Simulation summary

| Formula | Space group | Functional | Remark | Si₅Ge₃–Si₅C₃ mixing energy (P4̄3m endmembers as reference) [meV/atom] |
|---|---|---|---|---|
| Si₅Ge₂C | P4̄2m | DFT (LDA) | doubtful: it includes the strain energy of another functional's geometry | 131.6 |